Calculated properties

r2SCAN gives a single Cl atom inserted into amorphous W₂N (mean over cells, at the most stable site) (remark: a most stable site has a host atom moved to another place, and a lower one may have been missed; a learned potential made the glass) a distance from Cl to the nearest host atom of 2.41 Å and a coordination number of Cl of 5.7.